{"formula": "Ga₃AlAsP₂Sb", "sg": "No. 25", "xc": "HSE06@PBE", "calculated band gap [eV]": 1.19}
{"formula": "ordered Cd₀.₅Zn₀.₅S", "sg": "No. 156", "xc": "revPBE", "calculated largest gap near E_F [eV]": 1.557, "calculated energy separation between the highest filled and lowest empty states [eV]": 1.557}
{"formula": "Cs₆InAs₃", "sg": "No. 11", "xc": "DFT-PBE", "separation of the closest pair of atoms [angstrom]": 2.631}
{"formula": "InGaSeTe", "sg": "No. 156", "xc": "PET-OMAD-S+D3(BJ) (machine-learned potential)", "volume per atom [Å³ per atom]": 27.6}
{"formula": "InAl₅P₆", "sg": "No. 1", "case": "tin substitutional on aluminum (Sn_Al) (site 1 of 5), on 1 of 10 sublattice sites", "xc": "DFT-PBE", "length of lattice vector a [angstrom]": 3.979, "lattice parameter b [angstrom]": 6.454, "unit cell dimension c [angstrom]": 10.55, "mean distance between the dopant and its 4 nearest neighbours [angstrom]": 2.606, "volumetric strain based on volume per atom [%]": 2.416}
{"formula": "GeSb₂Te₄", "sg": "No. 160", "case": "nanosheet, 1L nanosheet", "xc": "DFT-HSE06", "remark": "doubtful", "ionization potential (IP) [eV]": 5.41}
{"formula": "TiSi2-type TiGe₂", "case": "tantalum substitutional on titanium (Ta_Ti), Ta doping level: 25%", "xc": "optB88-vdW", "density of states within about 0.4 eV of the Fermi energy [states/eV per atom]": 0.342}
{"formula": "TiNbCN", "sg": "No. 123", "case": "(110) surface plane, d_slab = 6.6 Å", "xc": "WC", "WF [eV]": 3.34}